* TiN(111) with a complete NH monolayer at the would-be N positions, surface Ti atom (bonded to 3 N, and to 2 F of the adsorbate; 1.0 Å above the adsorbate-free surface's top heavy atom) beside reacted F2 (split into 2 × F (on Ti)), surface concentration Γ = 1.08 nm⁻²: PBEsol ΔSCF on r2SCAN+rVV10 geometries (remark: its lab check passed, but had no case like this; an idealized termination; other products may be lower) core-level Ti 2p3/2 binding-energy shift (relative to the substrate's own line) 1.30 eV
* OH-terminated anatase TiO2(001) (4.7 terminal OH nm⁻²), Ti atom (in C8H20N2Ti; bonded to 2 N, and to 2 O of the surface) of the adsorbed product of the step O-H* + O-Ti(NEt2)3* → (O)2Ti(NEt2)2* + HNEt2 (earlier: Ti(NEt2)4 binds at O-H and loses NEt2 as HNEt2), surface concentration Γ = 0.78 nm⁻²: HSE06 ΔSCF on r2SCAN+rVV10 geometries (remark: its lab check passed, but had no case like this; the real surface's full reconstruction is left out; the product may have lower forms; less sure for a transition metal in a compound) core-level Ti 2p3/2 binding-energy shift (relative to the substrate's own line) -1.91 eV